Calculated properties

When initially bare NbN(100), after replacing 5.2 N per nm² by 3 Cl each (0.78 nm² surface cell) is calculated with r2SCAN+rVV10 (remark: a rebuilt layer, which a real surface needn't reach; from a provisional projection; the slab may be too thin), the bond-averaged ICOHP before surface treatment for the retained back bonds to nitrogen of a raised surface niobium atom binding 4 added Cl is -3.66 eV and the average ICOHP(Nb–N) after modification over the back bonds that remain intact for a lifted surface Nb bound to 4 added Cl is -4.73 eV.